Relaxed structures from a DFT study of the step OH* → O* + H* (earlier: OH is adsorbed alone) on bare Mo(110)

They can include metastable forms, forms that only their symmetry keeps from distorting, and reference structures, such as a clean host or a free molecule. Many lattices were held, and may come from another functional. Learned potentials proposed many of the starting structures, and made any amorphous part.

A slab (1 H, 64 Mo and 1 O atoms), relaxed in r2SCAN+rVV10 with the first 32 atoms held:
66
Lattice="10.8912 0 0 -3.6304 10.2683 0 0 0 19" pbc="T T F"
Mo 0.908 1.284 4.75
Mo 3.63 1.284 4.75
Mo 6.353 1.284 4.75
Mo 9.076 1.284 4.75
Mo 0 3.851 4.75
Mo 2.723 3.851 4.75
Mo 5.446 3.851 4.75
Mo 8.168 3.851 4.75
Mo -0.908 6.418 4.75
Mo 1.815 6.418 4.75
Mo 4.538 6.418 4.75
Mo 7.261 6.418 4.75
Mo -1.815 8.985 4.75
Mo 0.908 8.985 4.75
Mo 3.63 8.985 4.75
Mo 6.353 8.985 4.75
Mo 0 0 6.973
Mo 2.723 0 6.973
Mo 5.446 0 6.973
Mo 8.168 0 6.973
Mo -0.908 2.567 6.973
Mo 1.815 2.567 6.973
Mo 4.538 2.567 6.973
Mo 7.261 2.567 6.973
Mo -1.815 5.134 6.973
Mo 0.908 5.134 6.973
Mo 3.63 5.134 6.973
Mo 6.353 5.134 6.973
Mo -2.723 7.701 6.973
Mo 0 7.701 6.973
Mo 2.723 7.701 6.973
Mo 5.446 7.701 6.973
Mo 0.906 1.282 9.201
Mo 3.614 1.28 9.187
Mo 6.346 1.291 9.215
Mo 9.08 1.281 9.185
Mo -0.002 3.846 9.199
Mo 2.721 3.846 9.204
Mo 5.447 3.85 9.221
Mo 8.158 3.855 9.215
Mo -0.91 6.418 9.204
Mo 1.814 6.418 9.194
Mo 4.542 6.421 9.204
Mo 7.258 6.434 9.187
Mo -1.814 8.984 9.203
Mo 0.907 8.987 9.204
Mo 3.634 8.988 9.199
Mo 6.354 8.987 9.201
Mo 2.727 0.009 11.324
Mo 8.148 0.017 11.325
Mo 10.885 0.005 11.312
Mo 1.86 2.569 11.327
Mo 9.961 2.58 11.325
Mo -1.805 5.143 11.312
Mo 0.902 5.131 11.33
Mo 3.538 5.199 11.325
Mo -0.015 7.712 11.321
Mo 2.724 7.707 11.33
Mo 5.459 7.658 11.327
Mo 8.162 7.694 11.324
Mo 1.81 10.256 11.312
Mo 7.344 2.508 11.357
Mo 4.497 2.59 11.375
Mo 6.318 5.165 11.375
O 6.014 3.448 12.761
H 6.079 3.403 13.721

A slab (1 H, 64 Mo and 1 O atoms), relaxed in rev-vdW-DF2 with the first 32 atoms held:
66
Lattice="10.8912 0 0 -3.6304 10.2683 0 0 0 19" pbc="T T F"
Mo 0.908 1.284 4.75
Mo 3.63 1.284 4.75
Mo 6.353 1.284 4.75
Mo 9.076 1.284 4.75
Mo 0 3.851 4.75
Mo 2.723 3.851 4.75
Mo 5.446 3.851 4.75
Mo 8.168 3.851 4.75
Mo -0.908 6.418 4.75
Mo 1.815 6.418 4.75
Mo 4.538 6.418 4.75
Mo 7.261 6.418 4.75
Mo -1.815 8.985 4.75
Mo 0.908 8.985 4.75
Mo 3.63 8.985 4.75
Mo 6.353 8.985 4.75
Mo 0 0 6.973
Mo 2.723 0 6.973
Mo 5.446 0 6.973
Mo 8.168 0 6.973
Mo -0.908 2.567 6.973
Mo 1.815 2.567 6.973
Mo 4.538 2.567 6.973
Mo 7.261 2.567 6.973
Mo -1.815 5.134 6.973
Mo 0.908 5.134 6.973
Mo 3.63 5.134 6.973
Mo 6.353 5.134 6.973
Mo -2.723 7.701 6.973
Mo 0 7.701 6.973
Mo 2.723 7.701 6.973
Mo 5.446 7.701 6.973
Mo 0.907 1.282 9.197
Mo 3.614 1.281 9.181
Mo 6.345 1.292 9.211
Mo 9.08 1.281 9.18
Mo -0.001 3.846 9.194
Mo 2.722 3.845 9.198
Mo 5.448 3.849 9.216
Mo 8.157 3.856 9.211
Mo -0.91 6.417 9.199
Mo 1.814 6.419 9.189
Mo 4.543 6.42 9.198
Mo 7.258 6.434 9.182
Mo -1.814 8.984 9.2
Mo 0.907 8.987 9.199
Mo 3.634 8.987 9.194
Mo 6.354 8.986 9.197
Mo 2.728 0.008 11.319
Mo 8.152 0.013 11.319
Mo 10.883 0.006 11.305
Mo 7.347 2.506 11.349
Mo 1.857 2.569 11.321
Mo 9.966 2.578 11.319
Mo -1.807 5.147 11.305
Mo 0.901 5.133 11.324
Mo 3.54 5.198 11.316
Mo -0.013 7.71 11.316
Mo 2.722 7.708 11.324
Mo 5.458 7.661 11.321
Mo 8.163 7.694 11.319
Mo 1.806 10.257 11.305
Mo 4.499 2.597 11.368
Mo 6.311 5.161 11.368
O 6.026 3.44 12.762
H 6.095 3.391 13.734

A slab (1 H, 64 Mo and 1 O atoms), relaxed in PBEsol with the first 32 atoms held:
66
Lattice="10.8912 0 0 -3.6304 10.2683 0 0 0 19" pbc="T T F"
Mo 0.908 1.284 4.75
Mo 3.63 1.284 4.75
Mo 6.353 1.284 4.75
Mo 9.076 1.284 4.75
Mo 0 3.851 4.75
Mo 2.723 3.851 4.75
Mo 5.446 3.851 4.75
Mo 8.168 3.851 4.75
Mo -0.908 6.418 4.75
Mo 1.815 6.418 4.75
Mo 4.538 6.418 4.75
Mo 7.261 6.418 4.75
Mo -1.815 8.985 4.75
Mo 0.908 8.985 4.75
Mo 3.63 8.985 4.75
Mo 6.353 8.985 4.75
Mo 0 0 6.973
Mo 2.723 0 6.973
Mo 5.446 0 6.973
Mo 8.168 0 6.973
Mo -0.908 2.567 6.973
Mo 1.815 2.567 6.973
Mo 4.538 2.567 6.973
Mo 7.261 2.567 6.973
Mo -1.815 5.134 6.973
Mo 0.908 5.134 6.973
Mo 3.63 5.134 6.973
Mo 6.353 5.134 6.973
Mo -2.723 7.701 6.973
Mo 0 7.701 6.973
Mo 2.723 7.701 6.973
Mo 5.446 7.701 6.973
Mo 0.906 1.282 9.174
Mo 3.614 1.28 9.158
Mo 6.344 1.292 9.187
Mo 9.08 1.281 9.157
Mo -0.002 3.846 9.171
Mo 2.721 3.845 9.175
Mo 5.447 3.85 9.19
Mo 8.158 3.857 9.187
Mo -0.91 6.418 9.175
Mo 1.814 6.419 9.165
Mo 4.543 6.421 9.175
Mo 7.259 6.434 9.158
Mo -1.814 8.984 9.177
Mo 0.907 8.987 9.175
Mo 3.634 8.988 9.171
Mo 6.354 8.986 9.174
Mo 2.728 0.009 11.264
Mo 8.151 0.014 11.263
Mo 10.884 0.005 11.252
Mo 7.34 2.511 11.294
Mo 1.857 2.571 11.266
Mo 4.503 2.599 11.312
Mo 9.964 2.578 11.263
Mo -1.805 5.146 11.253
Mo 0.902 5.133 11.269
Mo 3.54 5.198 11.263
Mo 6.311 5.156 11.312
Mo -0.012 7.71 11.261
Mo 2.722 7.707 11.269
Mo 5.456 7.66 11.266
Mo 8.161 7.694 11.264
Mo 1.808 10.254 11.253
O 6.024 3.442 12.685
H 6.091 3.394 13.656

A slab (1 H, 64 Mo and 1 O atoms), relaxed in r2SCAN+rVV10 with the first 32 atoms held:
66
Lattice="10.8912 0 0 -3.6304 10.2683 0 0 0 18" pbc="T T F"
Mo 0.908 1.284 4.75
Mo 3.63 1.284 4.75
Mo 6.353 1.284 4.75
Mo 9.076 1.284 4.75
Mo 0 3.851 4.75
Mo 2.723 3.851 4.75
Mo 5.446 3.851 4.75
Mo 8.168 3.851 4.75
Mo -0.908 6.418 4.75
Mo 1.815 6.418 4.75
Mo 4.538 6.418 4.75
Mo 7.261 6.418 4.75
Mo -1.815 8.985 4.75
Mo 0.908 8.985 4.75
Mo 3.63 8.985 4.75
Mo 6.353 8.985 4.75
Mo 0 0 6.973
Mo 2.723 0 6.973
Mo 5.446 0 6.973
Mo 8.168 0 6.973
Mo -0.908 2.567 6.973
Mo 1.815 2.567 6.973
Mo 4.538 2.567 6.973
Mo 7.261 2.567 6.973
Mo -1.815 5.134 6.973
Mo 0.908 5.134 6.973
Mo 3.63 5.134 6.973
Mo 6.353 5.134 6.973
Mo -2.723 7.701 6.973
Mo 0 7.701 6.973
Mo 2.723 7.701 6.973
Mo 5.446 7.701 6.973
Mo 0.913 1.281 9.204
Mo 3.632 1.27 9.182
Mo 6.345 1.285 9.216
Mo 9.077 1.278 9.2
Mo 2.729 3.844 9.211
Mo 0.001 3.853 9.201
Mo 5.447 3.851 9.215
Mo 8.17 3.866 9.202
Mo -0.903 6.42 9.206
Mo 1.809 6.421 9.187
Mo 4.547 6.412 9.211
Mo 7.275 6.415 9.186
Mo -1.816 8.983 9.205
Mo 0.902 8.985 9.203
Mo 3.631 8.98 9.203
Mo 6.359 8.978 9.199
Mo 2.745 0.009 11.333
Mo 5.416 0.059 11.339
Mo 7.363 2.505 11.345
Mo -0.903 2.558 11.329
Mo 1.809 2.557 11.307
Mo 0.917 5.129 11.322
Mo 9.04 5.13 11.321
Mo 0.011 7.71 11.318
Mo 2.745 7.688 11.319
Mo 5.454 7.708 11.308
Mo 8.169 7.679 11.324
Mo 4.567 10.234 11.346
Mo -3.616 10.258 11.32
Mo 4.519 2.582 11.399
Mo 6.363 5.099 11.399
Mo 3.551 5.196 11.363
H 6.911 0.872 12.467
O 4.926 4.218 12.556

A slab (1 H, 64 Mo and 1 O atoms), relaxed in rev-vdW-DF2 with the first 32 atoms held:
66
Lattice="10.8912 0 0 -3.6304 10.2683 0 0 0 18" pbc="T T F"
Mo 0.908 1.284 4.75
Mo 3.63 1.284 4.75
Mo 6.353 1.284 4.75
Mo 9.076 1.284 4.75
Mo 0 3.851 4.75
Mo 2.723 3.851 4.75
Mo 5.446 3.851 4.75
Mo 8.168 3.851 4.75
Mo -0.908 6.418 4.75
Mo 1.815 6.418 4.75
Mo 4.538 6.418 4.75
Mo 7.261 6.418 4.75
Mo -1.815 8.985 4.75
Mo 0.908 8.985 4.75
Mo 3.63 8.985 4.75
Mo 6.353 8.985 4.75
Mo 0 0 6.973
Mo 2.723 0 6.973
Mo 5.446 0 6.973
Mo 8.168 0 6.973
Mo -0.908 2.567 6.973
Mo 1.815 2.567 6.973
Mo 4.538 2.567 6.973
Mo 7.261 2.567 6.973
Mo -1.815 5.134 6.973
Mo 0.908 5.134 6.973
Mo 3.63 5.134 6.973
Mo 6.353 5.134 6.973
Mo -2.723 7.701 6.973
Mo 0 7.701 6.973
Mo 2.723 7.701 6.973
Mo 5.446 7.701 6.973
Mo 0.913 1.281 9.198
Mo 3.634 1.27 9.177
Mo 6.345 1.284 9.21
Mo 9.077 1.277 9.195
Mo 2.73 3.843 9.207
Mo 0.001 3.852 9.196
Mo 5.447 3.851 9.212
Mo 8.171 3.867 9.195
Mo -0.904 6.42 9.201
Mo 1.808 6.422 9.182
Mo 4.548 6.411 9.207
Mo 7.275 6.413 9.181
Mo -1.817 8.984 9.201
Mo 0.901 8.984 9.196
Mo 3.631 8.981 9.198
Mo 6.358 8.978 9.194
Mo 2.745 0.011 11.326
Mo 5.419 0.058 11.334
Mo 7.361 2.506 11.333
Mo -0.899 2.557 11.323
Mo 1.81 2.555 11.304
Mo 0.911 5.131 11.317
Mo 9.042 5.129 11.316
Mo 0.012 7.709 11.311
Mo 2.738 7.693 11.312
Mo 5.456 7.707 11.304
Mo 8.167 7.678 11.317
Mo 4.575 10.228 11.34
Mo -3.618 10.259 11.315
Mo 4.525 2.582 11.392
Mo 6.365 5.094 11.393
Mo 3.549 5.198 11.351
H 6.917 0.868 12.468
O 4.912 4.228 12.557

A slab (1 H, 64 Mo and 1 O atoms), relaxed in PBEsol with the first 32 atoms held:
66
Lattice="10.8912 0 0 -3.6304 10.2683 0 0 0 18" pbc="T T F"
Mo 0.908 1.284 4.75
Mo 3.63 1.284 4.75
Mo 6.353 1.284 4.75
Mo 9.076 1.284 4.75
Mo 0 3.851 4.75
Mo 2.723 3.851 4.75
Mo 5.446 3.851 4.75
Mo 8.168 3.851 4.75
Mo -0.908 6.418 4.75
Mo 1.815 6.418 4.75
Mo 4.538 6.418 4.75
Mo 7.261 6.418 4.75
Mo -1.815 8.985 4.75
Mo 0.908 8.985 4.75
Mo 3.63 8.985 4.75
Mo 6.353 8.985 4.75
Mo 0 0 6.973
Mo 2.723 0 6.973
Mo 5.446 0 6.973
Mo 8.168 0 6.973
Mo -0.908 2.567 6.973
Mo 1.815 2.567 6.973
Mo 4.538 2.567 6.973
Mo 7.261 2.567 6.973
Mo -1.815 5.134 6.973
Mo 0.908 5.134 6.973
Mo 3.63 5.134 6.973
Mo 6.353 5.134 6.973
Mo -2.723 7.701 6.973
Mo 0 7.701 6.973
Mo 2.723 7.701 6.973
Mo 5.446 7.701 6.973
Mo 0.913 1.281 9.176
Mo 3.633 1.27 9.155
Mo 6.345 1.284 9.185
Mo 9.077 1.278 9.172
Mo 2.73 3.842 9.184
Mo 0.001 3.852 9.172
Mo 5.448 3.85 9.186
Mo 8.171 3.868 9.172
Mo -0.904 6.42 9.178
Mo 1.808 6.422 9.159
Mo 4.549 6.412 9.183
Mo 7.275 6.414 9.158
Mo -1.817 8.984 9.178
Mo 0.901 8.983 9.173
Mo 3.631 8.98 9.174
Mo 6.358 8.978 9.171
Mo 2.745 0.013 11.271
Mo 5.422 0.056 11.279
Mo 7.358 2.506 11.28
Mo -0.9 2.556 11.269
Mo 1.808 2.556 11.252
Mo 4.53 2.587 11.339
Mo 0.913 5.131 11.261
Mo 6.359 5.091 11.34
Mo 9.042 5.127 11.261
Mo 3.555 5.191 11.297
Mo 0.011 7.709 11.257
Mo 2.74 7.691 11.257
Mo 5.454 7.71 11.251
Mo 8.167 7.676 11.263
Mo 4.572 10.232 11.285
Mo -3.617 10.259 11.261
H 6.909 0.874 12.387
O 4.911 4.229 12.492
